InGaZnO4 in a low-density amorphous state at 5.24 g/cm³, Zn atom (bonded to 4 O at 1.93 to 2.03 Å) (the higher in coupling of 2 such), no defects, quench #5 by r²SCAN with semicore states (remark: such values missed their lab check; a learned potential made the glass) → nuclear quadrupole coupling constant C_Q of ⁶⁷Zn 29.5 MHz